## LaMgNiN3 [C2/m, No. 12]
DFT-r2SCAN results
maximum magnetic moment on an individual atom: 1.10 μ_B
J_s: 0.00 T
magnitude of the spin polarization at the Fermi level: 0.00 %
energy advantage of parallel spin alignment over the best alternative arrangement: -35 meV per magnetic atom

## CrFeAs2 [Pnnm, No. 58]
DFT-r2SCAN results
remark: the magnetic order is undecided
maximum magnetic moment on an individual atom: 2.82 μ_B
J_s: 1.01 T
magnitude of the spin polarization at the Fermi level: 54 %
energy advantage of parallel spin alignment over the best alternative arrangement: 4 meV per magnetic atom

## AuRuF7 [P2_1/c, No. 14]
r²SCAN+rVV10 results
maximum magnetic moment on an individual atom: 1.52 μ_B
energy advantage of parallel spin alignment over the best alternative arrangement: -29 meV per magnetic atom

## FeCo3 [P-6m2, No. 187]
DFT-r2SCAN results
maximum magnetic moment on an individual atom: 2.82 μ_B
J_s: 2.13 T
magnitude of the spin polarization at the Fermi level: 70 %
energy advantage of parallel spin alignment over the best alternative arrangement: 118 meV per magnetic atom

## ScTa2Mo2Co10Zn5 [I4/mmm, No. 139]
DFT-r2SCAN results
remark: the magnetic order is undecided
maximum magnetic moment on an individual atom: 1.39 μ_B
J_s: 0.07 T
magnitude of the spin polarization at the Fermi level: 17 %
energy advantage of parallel spin alignment over the best alternative arrangement: -87 meV per magnetic atom

## Rb2SnIrO6 [Fm-3m, No. 225]
DFT-HSE06 results
maximum magnetic moment on an individual atom: 1.17 μ_B
J_s: 0.00 T
energy advantage of parallel spin alignment over the best alternative arrangement: -40 meV per magnetic atom

## FeScGeSe5 [Cmce, No. 64]
r²SCAN+rVV10 results
maximum magnetic moment on an individual atom: 3.48 μ_B
J_s: 0.00 T
energy advantage of parallel spin alignment over the best alternative arrangement: -99 meV per magnetic atom

## Mn2NiPdCu4 [P4/mmm]
DFT-r2SCAN results
maximum magnetic moment on an individual atom: 3.90 μ_B
J_s: 0.00 T
magnitude of the spin polarization at the Fermi level: 0.00 %
energy advantage of parallel spin alignment over the best alternative arrangement: -73 meV per magnetic atom

## TiTa2AgZnSn2Ge [P4bm, No. 100]
DFT-r2SCAN results
remark: the magnetic order is undecided
maximum magnetic moment on an individual atom: 0.82 μ_B
J_s: 0.04 T
magnitude of the spin polarization at the Fermi level: 2 %
energy advantage of parallel spin alignment over the best alternative arrangement: 1 meV per magnetic atom

## Ti5Nb2Mn9Zn2 [P1]
DFT-r2SCAN results
remark: the magnetic order is undecided
maximum magnetic moment on an individual atom: 3.20 μ_B
J_s: 0.00 T
magnitude of the spin polarization at the Fermi level: 0.00 %

## CoIn2AlO6 [Amm2]
DFT-r2SCAN results
remark: the magnetic order is undecided
maximum magnetic moment on an individual atom: 2.54 μ_B
J_s: 0.00 T

## ruthenium oxide (RuO2) [Pbcn, No. 60]
DFT-r2SCAN results
maximum magnetic moment on an individual atom: 0.78 μ_B
J_s: 0.00 T
magnitude of the spin polarization at the Fermi level: 0.00 %
energy advantage of parallel spin alignment over the best alternative arrangement: -65.1 meV per magnetic atom